Simulation summary

DFT (PBE) gives Pb3(PO4)2 [C2, #5] an E_f of -1.9 eV per atom. Experimentally, Pb3(PO4)2 (C2/c) has a formation enthalpy of -620.3 kcal/mol, or -2.069 eV/atom (single crystal, 298 K).
DFT (r2SCAN) gives ThPb [P63/mmc, #194] a total magnetic moment per atom of 0.0 μ_B/atom.
DFT (r2SCAN) predicts that KEuMn2O6 [P4/mmm, #123] has a total magnetic moment per atom of 0.0 μ_B/atom.
r2SCAN+rVV10 predicts that RbNb3O2N4 [C2/m, #12] has a total magnetic moment per atom of 0.0 μ_B/atom.